{"compound": "InAl2GaP3Sb", "space_group": "P1, #1", "method": "r²SCAN", "electron band mass [m_e]": 0.17}
{"compound": "CdHg2Zn5S8", "space_group": "Pm", "method": "GLLB-SC", "electron band mass [m_e]": 0.18}
{"compound": "PbCdSSe", "space_group": "R3m", "system": "+3% biaxial strain in the (0001) plane", "method": "r2SCAN+rVV10", "electron band mass [m_e]": 0.25}
{"compound": "Al3Nb3N8", "space_group": "P-6, #174", "method": "DFT-LDA", "electron band mass [m_e]": 0.84}
{"compound": "SnSi2O6", "space_group": "C222, #21", "system": "on the lattice of GeSi2O6", "method": "GGA-PBEsol", "electron band mass [m_e]": 0.63}
{"compound": "TaVO5", "space_group": "P2/m", "system": "at 15 GPa", "method": "DFT-LDA", "electron band mass [m_e]": 0.83}
{"compound": "LiBiSn2O6", "space_group": "R3, #146", "system": "at 4 GPa", "method": "GGA-PBEsol", "electron band mass [m_e]": 0.91}
{"compound": "LaBi2FeO6", "space_group": "R3, #146", "method": "GGA-PBE", "remark": "doubtful", "electron band mass [m_e]": 3.82}
{"compound": "Na6AsPO8", "space_group": "P23, #195", "system": "at 2.5 GPa", "method": "r²SCAN", "electron band mass [m_e]": 0.48}
{"compound": "Pb2HfTiO6", "space_group": "P4/mmm, #123", "system": "at 6 GPa", "method": "SCAN", "remark": "doubtful", "electron band mass [m_e]": 0.77}
{"compound": "BaSrTi2O6", "space_group": "Fm-3m", "system": "+3% uniaxial strain along [111], other dimensions held", "method": "GGA-PBEsol", "electron band mass [m_e]": 0.57}
{"compound": "BGaAlP3", "space_group": "Imm2, #44", "method": "GGA-PBE", "electron band mass [m_e]": 0.36}
{"compound": "ordered AlP0.6As0.4", "space_group": "R3m, #160", "system": "on the lattice of Ga5P3As2", "method": "GGA-PBEsol", "electron band mass [m_e]": 0.32}
{"compound": "BiScSTe2", "system": "ultrathin sheet", "method": "GGA-PBEsol", "electron band mass [m_e]": 0.14}
{"compound": "tungsten(IV) telluride (WTe2)", "system": "ultrathin sheet, +1.5% uniaxial strain along a shortest lattice vector", "method": "GGA-PBEsol", "electron band mass [m_e]": 0.30}
{"compound": "Cs2TiBrI5", "space_group": "I4mm", "method": "r²SCAN", "remark": "doubtful", "electron band mass [m_e]": 1.69}
{"compound": "LiNbCl6", "space_group": "R-3", "system": "-2.4% uniaxial strain along [0001]", "method": "GGA-PBEsol", "electron band mass [m_e]": 1.43}
{"compound": "ordered Ge1.5Si1.5N4", "space_group": "C2, #5", "system": "-4.5% uniaxial strain along [001]", "method": "GGA-PBEsol", "electron band mass [m_e]": 0.41}
{"compound": "copper antimony disulphide (CuSbS2)", "space_group": "C2/c, #15", "method": "r²SCAN", "electron band mass [m_e]": 0.65}
{"compound": "sodium indate (NaInO2)", "space_group": "R-3m, #166", "system": "+2.4% biaxial strain in the (0001) plane, other dimensions held", "method": "revPBE+D3", "electron band mass [m_e]": 0.26}
{"compound": "Ba3HfZr2O9", "space_group": "Cmmm", "method": "GGA-PBEsol", "electron band mass [m_e]": 0.48}
{"compound": "lutetium orthotantalate (LuTaO4)", "space_group": "P21/c, #14", "method": "GGA-PBEsol", "remark": "doubtful", "electron band mass [m_e]": 1.54}
{"compound": "ordered MoS1.5Te0.5", "space_group": "Imm2, #44", "system": "+0.8% uniaxial strain along [100]", "method": "DFT-LDA", "electron band mass [m_e]": 0.61}
{"compound": "cubic Ca3PCl3", "method": "GGA-PBEsol", "electron band mass [m_e]": 0.42}
{"compound": "Ba2TiSnO6", "space_group": "Amm2", "method": "GGA-PBE", "electron band mass [m_e]": 0.43}
{"compound": "SiGeN2O", "space_group": "P21", "system": "+2% biaxial strain in the (100) plane, other dimensions held", "method": "GGA-PBE", "electron band mass [m_e]": 0.41}
{"compound": "Sn2HfTiO6", "space_group": "Amm2, #38", "method": "GGA-PBEsol", "electron band mass [m_e]": 0.96}
{"compound": "W2S3Se", "system": "sheet, -1.5% uniaxial strain along a shortest lattice vector", "method": "DFT-LDA", "remark": "doubtful", "electron band mass [m_e]": 0.55}
{"compound": "In2Ga2Se3Te", "space_group": "P3m1, #156", "method": "RPBE+D3", "electron band mass [m_e]": 0.08}
{"compound": "cristobalite-like boron orthophosphate", "method": "mBJ", "electron band mass [m_e]": 0.68}
{"compound": "Ga5C3N", "space_group": "P63mc, #186", "method": "GGA-PBEsol", "remark": "doubtful", "electron band mass [m_e]": 0.14}
{"compound": "Li2TaNbO6", "space_group": "R-3, #148", "system": "+0.5% uniaxial strain along [11-20]", "method": "GGA-PBEsol", "remark": "doubtful", "electron band mass [m_e]": 0.60}